Li2Mg2AlGaO6 (C2) was studied in MACE-MPA-0 (machine-learned potential), where its K_0 equals 147 GPa.
Ta5Sn (Cmmm) was studied in PET-OMAD-S (machine-learned potential), where its K_0 equals 179 GPa.
Within MACE-MPA-0+D3(BJ) (machine-learned potential), Hf2N2Te (Immm) is found to have a K_0 of 118 GPa.
CaO was studied in AFQMC, where its K_0 equals 114 GPa. In the lab, it shows a bulk modulus of 112 GPa (piston displacement).
Ca2Cu (I4/mmm) was studied in GGA-PBEsol, where its K_0 equals 29 GPa.
Within GGA-PBEsol, In4P3Sb (P-43m) is found to have a K_0 of 58 GPa.
Within GGA-PBEsol, RbSbTe2 (R3m) is found to have a K_0 of 28 GPa.
Hf2OSe (P63/mmc) was studied in SevenNet-0 (machine-learned potential) (remark: doubtful: it relaxed to a cell whose proportions differ from the given one's by over 8%), where its K_0 equals 181 GPa.
Within PET-OMat-S (machine-learned potential), ZrAlSe (P4/nmm) is found to have a K_0 of 94 GPa.
YHfZn2 (P4/mmm) was studied in SevenNet-0 (machine-learned potential), where its K_0 equals 85 GPa.
KRbAl2Te4 (P2/m) was studied in PET-OMAD-S (machine-learned potential), where its K_0 equals 11 GPa.
LaPdGaSn (R3m) was studied in GGA-PBEsol, where its K_0 equals 84 GPa.